Within GGA-PBEsol, the band of the bend of OH bonded to Si (the highest in wavenumber of 3 such; one mode per cell) at the reacting site before the step O-H* + SiMe3(OEt) → O-SiMe2(OEt)* + CH4 on amorphous SiO2 surface carrying 4.1 × 10¹⁴ OH/cm² (1.5 nm² per periodic cell) (remark: not checked against measurements; one small patch, and a learned potential made the glass) is found to have an IR intensity per cell with the field normal to the surface of 21 km/mol.